First-principles data

Formula	Space group	Case	experimental value	Theory	Theoretical bandgap [eV]
LiCuTi4S8	F-43m	-	-	HSEsol	0.00
orthorhombic CrLaGe$_2$	Cmcm	-	-	PBE	0.00
orthorhombic Sn$_4$SiC$_3$	Pmm2	at 2 GPa	-	rVV10	0.00
rock-salt rubidium bromide	-	(001) biaxial strain, ε = +1%	unstrained RbBr (rocksalt, Fm-3m): band gap 7.4 eV	PBE0@PBE	6.20